First-principles data

Calculations on Hf<sub>0.5</sub>Zr<sub>0.5</sub>O<sub>2</sub>:Sr (Pca2₁, 6.25% cation-site substitution, 3.12% of O sites vacant for charge balance) ((111) film at 0% biaxial strain, one quasi-random Hf15Zr15Sr2O62 cell, uniform polarization reversal with the polar and spacer layers swapping roles) with r2SCAN+rVV10 yield a mean displacement of the anion sublattice relative to the cation sublattice of 0.482 Å and an effective charge of an anion over its travel of -1.97 e.